Computed values

Al(CH₃)Br₂* dissociation into AlBr₂* and CH₃* on Mo(111) was studied in RPBE//rev-vdW-DF2 (remark: this method puts whole depositions too far uphill), where its reaction energy (each species adsorbed separately) equals 0.10 eV. Within DD-PBE0 on HSE06 geometries, a Fe interstitial (Feᵢ) in silicon (charge +1, spin 3/2, about C3v symmetry, nucleus: Si with 4 Si at 2.33 to 2.35 Å, 4.8 Å from the atom with the most spin) is found to have a net spin on the atom (in its Voronoi cell) of 0.030 electrons. An In atom (bonded to 5 O at 2.02 to 2.23 Å) in InGaZnO₄ quenched into the amorphous state at 270 K ps⁻¹ (pristine, quenched model 4) was studied in DFT (r2SCAN) (remark: such values missed their lab check, which had only other elements; a learned potential made the glass; the sign means little, as η is near 1), where its quadrupole coupling C_Q of ¹¹⁵In equals -197 MHz and its field-gradient asymmetry η equals 0.97. Within transition-state theory on optB88-vdW//r2SCAN+rVV10, the reaction O-H* + HfI4 → O-HfI3* + HI at a full inhibitor layer of butanethiol (bound by BuSH + OH* → C4H9S* + H2O; 3.3 per nm²), less one molecule per cell, on amorphous HfO₂ with 6.7 OH/nm² (1.19 nm² slab cell, gas phase at 10 Pa) (remark: not checked against measurements; an unconfirmed saddle; one patch of a glass that a learned potential made; the separated products may be too high; with estimated vibrations) is found to have a log10 of the net rate per site in s⁻¹, ignoring competing reactions (150 °C) of 3.9, a log10 of the net rate per site in s⁻¹, ignoring competing reactions (250 °C) of 3.9 and a log10 of the net rate per site in s⁻¹, ignoring competing reactions (350 °C) of 3.9. Substitutional Cl on the S site (Cl_{S}) in hexagonal cadmium sulfide (at the chemical-potential limit giving the lowest formation energy, Δμ(Cl) = -2.14 eV, Δμ(S) = -1.57 eV (elemental references)) was studied in r2SCAN+rVV10 with HSE06 band edges (remark: not checked against measurements), where its formation energy with Fermi level at valence band top (charge +1) equals -1.37 eV and its formation energy with Fermi level in mid gap equals -0.25 eV. the gas-phase reaction InH3 + NH3 → InH2(NH2) + H2 was studied in ωB97M-V//PBE0-D3(BJ) (remark: not checked against measurements; the barrier from the reactants' complex may be much higher), where its activation enthalpy at 298 K (one step, from separated reactants) equals 76.0 kJ/mol, its Gibbs energy of activation at 298 K and 1 bar (one step, from separated reactants) equals 115 kJ/mol, its Gibbs energy of activation at 500 K and 1 bar (one step, from separated reactants) equals 141 kJ/mol and its Gibbs energy of activation at 700 K and 1 bar (one step, from separated reactants) equals 167 kJ/mol. a single Cu adatom on the Ta(110) surface whose outermost layer is one-quarter Ir was studied in RPBE (remark: the same calculation in r2SCAN+rVV10 missed its lab check on metal adatoms; the added element's arrangement is assumed), where its adsorption energy from the free atom (negative if bound) equals -3.052 eV. Within vdW-DF2, BuSH adsorbed on bare cubic TaN(100), distorted (adsorbed as the whole molecule, 0.65 per square nanometre) (remark: the same calculation in r2SCAN+rVV10 missed its lab check; the thin slab distorts; the surface is metastable, as it has a lower form) is found to have an adsorption energy (negative if bound) of -0.92 eV. The reaction FC6H4NH2 → C6H5FN* + H* (by C-H scission) on clean Cu(111) (0.88 nm² periodic slab model) was studied in rev-vdW-DF2//r2SCAN+rVV10 (remark: r2SCAN+rVV10 missed its lab check on barriers), where its activation barrier (from the adsorbed state) equals 1.48 eV and its transition-state energy (relative to the separated reactants) equals 0.60 eV. Within ωB97M-V//ωB97X-D3(BJ), the breakup of the free negative ion RuF(OH)⁻ into Ru(OH)⁻ and F fragments (remark: not checked against measurements; a ground state's spin is unsure) is found to have a dissociation energy at 0 K of 5.98 eV. Interstitial H (charge 0; as H on metal; nearest metals Zn at 1.8 Å, Zn at 2.1 Å, Ga at 2.4 Å, Zn at 2.4 Å and Zn at 2.9 Å) in non-crystalline In–Ga–Zn oxide with [In]:[Ga]:[Zn] = 1:1:4 was studied in DFT (r2SCAN) (remark: not checked against measurements; a learned potential made the glass; this form is never the stable one in HSE06), where its standard deviation of the whole ESR pattern from In, Ga and H hyperfine splittings equals 17.9 mT, its standard deviation of the whole ESR pattern from In, Ga and H hyperfine splittings (without the nucleus that adds most) equals 3.8 mT and its participation ratio of the spin (as a share of a cell of about 160 atoms) equals 0.040. Within r2SCAN-D4//ωB97X-D3(BJ), the gas-phase ion-pair formation e⁻ + GaMe2Et → GaMe2⁺ + C2H5⁻ + e⁻ (remark: not checked against measurements) is found to have a thermochemical threshold energy at 0 K of 9.18 eV. Within HSE06 on r2SCAN geometries, an O atom (bonded to 3 Ga; 2.40 Å from the defect) at an O vacancy holding one H (charge -1; as H on metal; the missing O was bonded to 3 Ga; nearest metals Ga at 1.6 Å, Ga at 1.6 Å, Ga at 2.1 Å, Ga at 3.3 Å and Ga at 3.4 Å) in glassy Ga₂O₃ (remark: such values missed their lab check; a learned potential made the glass; metals trap two of the electrons, and in HSE06 such forms are almost never as stable as charge +1) is found to have a quadrupole coupling C_Q of ¹⁷O of 6.06 MHz. Within r2SCAN + Landauer transport, substitutional Mn on Al sites at the Σ3 (111)[11̄0] STGB in CsCl-structured NiAl (areal solute density 7.04 atoms/nm²) (remark: this method missed its lab check on pure metals' clean boundaries; what a magnetic solute adds depends strongly on the functional; may not be converged) is found to have a specific resistance of one spin channel alone (spin up) of 1.65 fΩ m² and a specific resistance of one spin channel alone (spin down) of 4.54 fΩ m². Within PBE0-D3(BJ), gaseous Cr(dmp)3 (dmp: 3-dimethylaminopropyl) is found to have a shortest Cr-C distance (centre to ligand) of 2.079 Å, a longest Cr-C distance (centre to ligand) of 2.082 Å, a shortest Cr-N distance (centre to ligand) of 2.465 Å, a longest Cr-N distance (centre to ligand) of 2.493 Å, an intrinsic atomic orbital charge on the central Cr of 1.12 e and a Bader charge on the central Cr of 1.40 e. Within scalar-relativistic LDA, an isolated pair of neutral H and Ar atoms (lowest electronic state found, relative to the separate atoms) (remark: not checked against measurements) is found to have an interaction energy (2 Å apart) of 0.175 eV, an interaction energy (2.2 Å apart) of 0.056 eV, an interaction energy (2.4 Å apart) of -0.002 eV and an interaction energy (2.6 Å apart) of -0.026 eV. The reaction Si-O + H2O → Si-OH + H-O of one molecule with one Si-O bond in Al₂SiO₅ with an amorphous structure (lowest-lying among such bonds considered) was studied in r2SCAN+rVV10 (remark: barely checked against measurements; a learned potential made the glass; probably about 0.2 eV too low, to judge by coupled cluster on molecules; the search is unsure in glasses with a metal; the attacked bond doesn't fully break), where its transition-state energy (relative to the free gas and the empty glass) equals -0.44 eV. Within transition-state theory on ωB97M-V//r2SCAN+rVV10, tricarbonyl(trimethylenemethane)ruthenium adsorbed on a full inhibitor layer of butylamine (bound by BuNH2 → C4H11N*; 1.7 per nm²), less one molecule per cell, on non-crystalline Si₃N₄ with 4.3 surface NH₂ and 4.3 surface NH per square nanometer (1.16 nm² slab cell, gas phase at 10 Pa) (remark: not checked against measurements; one patch of a glass that a learned potential made; the slab has a lower form; with estimated vibrations) is found to have a log10 of the equilibrium fractional coverage by the intact molecule, ignoring reactions (250 °C) of -6.7. Within HSE06 on r2SCAN+rVV10 geometries, the V_Ga–O_N complex at the 180° (101̄0) domain wall in wurtzite GaN (zigzag IDB*, defect charge -2 e, positions (0.333, 0.667, 0) and (-0.333, 0.333, 0) in fractions of the non-polar parent unit cell, 1 defect/99 Å² of domain wall, wall constrained to stay flat while moving) (remark: not checked against measurements; uncorrected for its images' field, which can attract the wall) is found to have a highest overall climb for the wall to pass the defect (easier direction) of 4.129 eV and a highest overall climb for the wall to pass the defect (harder direction) of 4.224 eV. Within r2SCAN+rVV10//rev-vdW-DF2, *SiH₃Cl → *SiH₂Cl + *H on Mo₅Si₃(110) (Si-terminated) (remark: not checked against measurements) is found to have a reaction energy (each species adsorbed separately) of -0.75 eV. Within scalar-relativistic Hartree-Fock, an isolated system of one neutral phosphorus atom and one neutral technetium atom (head-on impact, CM-frame energies, lowest electronic state obtained) (remark: not checked against measurements) is found to have a distance of closest approach (at 1000 eV) of 0.533 Å and a distance of closest approach (at 3000 eV) of 0.3617 Å. the gas-phase ion-pair formation e⁻ + LiMe → Li⁺ + CH3⁻ + e⁻ was studied in B2GP-PLYP-D3(BJ)//ωB97X-D3(BJ) (remark: not checked against measurements), where its thermochemical threshold energy at 0 K equals 7.43 eV. Within rev-vdW-DF2, RuH* + * → Ru* + H* on Ru(0001), with * a surface site is found to have a Ru-H distance in the transition state (breaking bond) of 1.91 Å, a magnitude of the transition state's imaginary frequency (rigid slab) of 307 cm-1, a net Bader charge on the adsorbate in the transition state of -0.18 e and a zero-point correction to the forward barrier of -0.05 eV. the transfer of one hydrogen atom from SiH₂I₂* to the surface, leaving SiHI₂*, on Ni/Si-terminated NiSi(111) with Si preadsorbed at an areal density of 2.6 nm⁻² (periodic surface cell of 1.16 square nanometres) was studied in harmonic transition-state theory on optB88-vdW//rev-vdW-DF2 (remark: the same calculation in rev-vdW-DF2 missed its lab check on clean surfaces' barriers; DFT didn't follow the whole path), where its log10 of the forward rate constant in s⁻¹ (200 °C) equals 7.7, its log10 of the forward rate constant in s⁻¹ (300 °C) equals 8.4, its log10 of the forward rate constant in s⁻¹ (400 °C) equals 8.9, its log10 of the backward rate constant in s⁻¹ (300 °C, per site at unit coverages) equals 2.7 and its log10 of the reaction probability per collision from the gas (300 °C) equals -2.4. Within r2SCAN-D4//ωB97X-D3(BJ), gaseous MnMe(CO)2 (name: dicarbonyl(methyl)manganese) (remark: not checked against measurements) is found to have a vertical ionization energy of 7.19 eV, an adiabatic ionization energy of 6.94 eV, a vertical electron affinity of 1.20 eV, an adiabatic electron affinity of 1.64 eV and an anion vertical detachment energy of 2.02 eV. Within r2SCAN-D4//ωB97X-D3(BJ), the gas-phase DEA reaction CH₃ + e⁻ → CH₂ + H⁻ (remark: not checked against measurements) is found to have a thermochemical threshold energy at 0 K of 3.94 eV. wurtzite AlN containing 41.7 at.% lutetium relative to total cations (cell and ions relaxed to zero stress, one Al₂₈Lu₂₀N₄₈ SQS cell, single ferroelectric domain) was studied in hybrid DFT (HSE06) (remark: not checked against measurements), where its elastic constant C11 equals 259 GPa, its elastic constant C12 equals 131 GPa, its elastic constant C13 equals 127 GPa, its elastic constant C33 equals 194 GPa and its elastic constant C44 equals 85 GPa. the pre-reaction complex of the gas-phase protolysis ZnCl₂ + CH₃OH → Zn(CH₃O)Cl + HCl (singlet spin state) was studied in ωB97X-D3(BJ), where its H-Cl distance (bond that the reaction forms) equals 3.12 Å and its H-Cl Mayer bond order (bond that the reaction forms) equals 0.00. Within transition-state theory on ωB97M-V//r2SCAN+rVV10, the reaction O-H* + Ru(cymene)(chd) → O-Ru(chd)(cymene·H)* (Ru(cymene)(chd) = (1,3-cyclohexadiene)(p-cymene)ruthenium) on model SiOCH: methylated a-SiO₂, 2.8 Si-CH₃ nm⁻², 1.4 OH nm⁻² (1.45 nm² slab cell, gas phase at 10 Pa) (remark: r2SCAN+rVV10 missed its lab check on sticking probabilities; a lower path may exist; one patch of a glass that a learned potential made; the product can fall back, so it assumes a further step that takes 1 s; the slab may have a lower form; with estimated vibrations) is found to have a log10 of the net rate per site in s⁻¹, ignoring competing reactions (150 °C) of -15.9, a log10 of the net rate per site in s⁻¹, ignoring competing reactions (250 °C) of -15.3, a log10 of the net rate per site in s⁻¹, ignoring competing reactions (350 °C) of -15.4 and a log10 of the net rate per site in s⁻¹, ignoring competing reactions (450 °C) of -15.5. Within RPBE//rev-vdW-DF2, CH2CHCCH adsorbed on Si-terminated IrSi(011) (axes b < a < c) (remark: the same calculation in rev-vdW-DF2 missed its lab check) is found to have an adsorption energy (negative if bound) of -1.66 eV and a formation energy (against CH4(g) and H2(g)) of 5.46 eV. Within DFT (r2SCAN), an O atom (bonded to 2 In and 1 Ga; to 3 In and 1 Ga without the defect; 2.34 Å from the defect) at an O vacancy (charge +2; the missing O was bonded to 2 In, 1 Ga and 1 Zn; nearest metals Ga at 2.1 Å, In at 2.4 Å, In at 2.5 Å, Zn at 2.7 Å and In at 3.0 Å) in non-crystalline In–Ga–Zn oxide with [In]:[Ga]:[Zn] = 4:2:3 (remark: not checked against measurements; a learned potential made the glass; without the cell's charged background, about 0.2 eV higher per unit of positive charge; with the core hole its sign may differ) is found to have an initial-state O 1s binding-energy shift (relative to its element's mean in the defect-free film) of 1.06 eV and an initial-state O 1s binding-energy shift (relative to the same atom without the defect) of 0.75 eV. A Zn atom (bonded to 4 O; 3.42 Å from the defect) at an O vacancy holding two H (charge 0; as two H on metals; the missing O was bonded to 2 In and 1 Ga; nearest metals Ga at 1.8 Å, In at 2.1 Å, Zn at 3.0 Å, In at 3.2 Å and Zn at 3.4 Å) in non-crystalline In–Ga–Zn oxide with [In]:[Ga]:[Zn] = 5:1:6 was studied in DFT (r2SCAN) (remark: such values missed their lab check; a learned potential made the glass; includes a lasting rearrangement of the glass), where its quadrupole coupling C_Q of ⁶⁷Zn equals 23.5 MHz and its field-gradient asymmetry η equals 0.41.